First-principles data

- Na2BaMo2O8 (100) (C2/c): r²SCAN ionization potential 6.65 eV
- HgTaHS2 (R3m): HSE06 theoretical least direct gap 0.92 eV
- RbCuTeS3 (Pmn21): r2SCAN+rVV10 bulk modulus 22 GPa
- SbPS4 (C2): r2SCAN, static, by perturbation theory largest static d for like polarisations 62.42 pm/V, powder-averaged static d 37.57 pm/V
- Pd8Ge (Cmmm): r²SCAN shear modulus 52 GPa, Young's modulus 142 GPa
- NiO2 (Fd-3m): r2SCANh formation energy -0.85 eV per atom
- LiPd3H4 (201) (Pbam): r²SCAN surface energy 0.78 J/m²
- VMnFe6 (P4/mmm): r²SCAN formation energy -0.01 eV per atom
- CsRb5BaSi8O20 (P1): r²SCAN bulk modulus 34 GPa
- NiPtO4 (I41md): r2SCAN+U formation energy -0.74 eV per atom
- PaGe3 (Pm-3m): r²SCAN theoretical band gap 0.00 eV
- LaIr3SiB (P-6m2): r²SCAN volume 15.5 Å³ per atom